DFT results

ScAl3S4F4 (P3m1), fixed Al3GaS4F4 cell
functional: r2SCAN+rVV10
calculated energy gap: 3.8 eV

CdCr2GeO6 (R3)
functional: PBEsol
calculated energy gap: 1.0 eV

Hf2WAl2Ga (C2/m)
functional: PBEsol
calculated energy gap: 0.0 eV

ordered Cd0.6Hg0.4Se0.8Te0.2 (Imm2)
functional: PBE0-1/3
calculated energy gap: 1.7 eV